DFT results

Crystal; Functional; Nearest-neighbour distance from adsorbate Ru to surface Ru [Å]; Shortest adsorbate-to-substrate O–Ru bond distance [Å]; Ru-F bond length of the adsorbed species [Å]; Ru-O bond length of the adsorbed species [Å]
RuOF(ads) on Ru(0001); rev-vdW-DF2; 2.39; 1.96; 1.87; 1.83